We ran r²SCAN+rVV10 on Ta(110) surface alloy with 25 at.% Ge in the outermost layer (remark: the clean slab's structure differs between functionals; the added element's arrangement is assumed) and found that its WF is 4.37 eV.
Experiment gives Cu (Fm-3m) a work function of 4.8 eV (surface before alkali metal deposition). We ran LDA on rescaled PBEsol geometries on the (223) facet of Cu (Fm$\bar{3}$m) (non-reconstructed, misoriented from the (111) plane) (remark: not checked against measurements) and found that its WF is 5.00 eV.
Experimentally, ZrC (Fm-3m) has a work function of 3.9 eV. We ran r2SCAN meta-GGA on the (111) facet of ZrC (Fm$\bar{3}$m) (stepped slab, thickness 16.3 Å, in-plane cell 6.66 Å × 6.66 Å, cell angle 60°) (remark: may depend on the slab's thickness; r2SCAN probably overstates the clean faces' magnetism) and found that its WF is 4.53 eV.
We ran DFT (PBEsol) on the (7 7 -2) surface of W (Im-3m) (unreconstructed, vicinal to (110)) (remark: not checked against measurements) and found that its WF is 4.61 eV.
We ran RPBE//rev-vdW-DF2 on the (210) surface of PdAl (P213) (outer planes as cut: AlPd/AlPd/Pd/Al at depths of 0.0/1.5/1.7/1.8 Å) (remark: not checked against measurements) and found that its WF is 4.10 eV.
When Mo(110) under 1.5% of biaxial tension is calculated with r²SCAN+rVV10, the WF is 4.68 eV.
As measured, ZrAl3 (phase not stated) has a work function of 3.31 eV (1400 K, approximate). We ran rev-vdW-DF2 on the (103) facet of ZrAl$_{3}$ (I4/mmm) (outer planes as cut: Zr/Al/Al/Al at depths of 0.0/0.4/0.8/1.2 Å, axes: 4.0 × 4.0 × 17.3 Å) (remark: not checked against measurements) and found that its WF is 3.79 eV.
Experimentally, Ni2Si (Pnma) has a work function of 4.9 eV. We ran r²SCAN+rVV10//rev-vdW-DF2 on the (102) facet of Ni$_{2}$Si (Pnma) (outer planes as cut: Ni2/Ni/Ni/Si at depths of 0.0/0.5/0.9/1.1 Å, axes: 5.0 × 3.7 × 7.0 Å) (remark: not checked against measurements) and found that its WF is 4.75 eV.
We ran r²SCAN+rVV10//rev-vdW-DF2 on the (010) facet of ScSi (Cmcm) (outer planes as cut: Sc/Sc/Si/Si at depths of 0.0/2.2/2.8/4.4 Å, axes: 4.0 × 9.9 × 3.7 Å) (remark: not checked against measurements) and found that its WF is 2.86 eV.
When ZrSi2 (Cmcm) is measured, the work function is 3.95 eV. We ran r²SCAN+rVV10//rev-vdW-DF2 on the (110) surface of ZrSi2 (Cmcm) (outer planes as cut: Zr/Si/Si/Si at depths of 0.0/0.5/1.2/1.6 Å, axes: 3.7 × 14.8 × 3.7 Å) (remark: not checked against measurements) and found that its WF is 3.21 eV.
Experimentally, Al3Ta (phase not stated) has a work function of 3 eV (1500 K, approximate). When the (110) facet of Al$_{3}$Ta (I4/mmm) (outer planes as cut: AlTa/Al2/AlTa/Al2 at depths of 0.0/1.4/2.7/4.1 Å, axes: 3.8 × 3.8 × 8.6 Å) is calculated with r²SCAN+rVV10//rev-vdW-DF2 (remark: not checked against measurements), the WF is 4.36 eV.
When the (10$\bar{1}$0) facet of WAl$_{5}$ (P6$_{3}$22) (outer planes as cut: Al4/Al3W/Al3W/Al4 at depths of 0.0/1.4/2.8/4.2 Å) is calculated with optB88-vdW//rev-vdW-DF2 (remark: not checked against measurements), the WF is 3.96 eV.
We ran DFT (PBEsol) on a coherently strained 2 ML Cu overlayer on Ir(111) (remark: the added element's arrangement is assumed) and found that its WF is 4.60 eV.
When the (331) surface of PtAl2 (Fm-3m) (outer planes as cut: Al/Al/Pt/Al at depths of 0.0/0.7/1.0/1.4 Å) is calculated with RPBE//rev-vdW-DF2 (remark: not checked against measurements; the surface reconstructs far from this termination), the WF is 4.01 eV.
When the (211) facet of Al$_{3}$Ti (I4/mmm) (outer planes as cut: Al/Al/Al/Ti at depths of 0.0/0.4/0.8/1.3 Å, axes: 3.8 × 3.8 × 8.6 Å) is calculated with optB88-vdW//rev-vdW-DF2 (remark: not checked against measurements), the WF is 4.39 eV.
When MoSi2 (I4/mmm) is measured, the work function is 4.73 eV. We ran RPBE//rev-vdW-DF2 on the (102) facet of MoSi$_{2}$ (I4/mmm) (outer planes as cut: Si/Si/Mo/Si at depths of 0.0/0.4/0.8/1.2 Å, axes: 3.2 × 3.2 × 7.9 Å) (remark: not checked against measurements) and found that its WF is 4.91 eV.